First-principles data

Within r²SCAN+rVV10, Th₂Ge₂Te (space group I4/mmm, tetragonal) is found to have a density ρ of 8.56 g/cm3, an energy relative to competing phases of 119 meV atom⁻¹, an E_coh of 5.63 eV/atom and a DOS at the Fermi level of 0.25 per eV per atom.